Calculated properties

1. TiRh4Al3 [P4/mmm], neutral Al vacancy (site 3 of 3), 32-atom cell, from the pure elements: optB88-vdW (remark: doubtful: it includes the strain energy of another functional's geometry) ΔEf 1.6 eV
2. LaYRuPd [F-43m], (110) surface, 9.9 Å film: r2SCAN+SOC electronic density of states near the Fermi level (within about 0.2 eV) 0.575 states/eV per atom
3. Pd₂ZnIn₂ intermetallic [P4/mbm]: optPBE-vdW (remark: doubtful: it includes the strain energy of another functional's geometry) E_form -0.4 eV per atom
4. Zr₂RhNiCu₂In₂ [P4̄m2], neutral rhodium vacancy defect, 32-site supercell, all Δμ = 0 relative to the elemental phases: r2SCAN ΔEf 1.6 eV
5. Mg4PdAl [I422], (100) surface, 6.7 Å film: MACE-MPA-0 (machine-learned potential) surface energy γ 0.9 J/m2
6. LaYPS(112̄0) [R3m], 4.0-Å-thick slab: HSEsol+SOC theoretical VBM–CBM gap 0.0 eV
7. K2TaNbO6 [I4mm]: PBEsol density ρ 5.849 g/cm^3, average distance from each atom to its closest neighbor 2.114 Å, lattice parameter a 5.627 Å, cell length c 8.035 Å, mean nearest-neighbour (NN) distance of niobium for a coordination number of 6 1.998 Å, mean nearest-neighbour (NN) distance of tantalum for a coordination number of 6 1.998 Å
8. stannite Cu₂FeSnS₄(1 0 0), 8.1-Å-thick slab: HSE06 (remark: not the ground state) largest local magnetic moment (spin contribution) 3.608 Bohr magnetons
9. barium lead fluoride (BaPbF₆) [R3̄], (112̄0) face, 3.7-Å-thick slab: r2SCAN surface energy γ 0.3 J/m2
10. ordered Sn₀.₅Si₀.₅O₂ [C222₁]: AM05 atomic volume 15 Å3/atom
11. AlB2-type ZrB₂, sodium on the zirconium site, doped with 25% sodium: r2SCAN electronic density of states near the Fermi level (within about 0.4 eV) 0.228 states/eV per atom
12. strontium sulfide (SrS₂) [C2/c], (0 1 0) face, 11.2-Å-thick slab: HSE06 average distance from each atom to its closest neighbor 2.392 Å, slab thickness between the outermost nuclei 10.07 Å, minimum distance between any two atoms 2.108 Å